Computed values

W$_{3}$TaS$_{8}$ (space group Imm2), neutral W monovacancy (site 1 of 2), 24-atom cell | BEEF-vdW | electronic DOS in a window of about ±0.4 eV centered on the Fermi energy: 0.378 states/eV per atom
Nb$_{3}$Ta$_{2}$HfN$_{6}$ (space group P-6m2), C atom occupying a N lattice site (next to 6 Nb), 1 in 24 | r2SCAN | substitution energy E$_{sub}$: 1.17 eV
WTi$_{2}$P$_{2}$ (space group P4/mbm) | r2SCAN | unit cell dimension a: 6.402 angstrom | unit cell dimension c: 3.433 angstrom | D$_{calc}$: 8.060 g/cm³ | avg. NN distance r$_{NN}$: 2.483 angstrom | avg. distance from W to its 4 NNs: 2.471 angstrom
VNb$_{4}$C$_{5}$, (110) film, about 9 Å thick ({321} on the underlying cubic axes), with Mo for the outermost Nb | r2SCAN | work function φ: 3.93 eV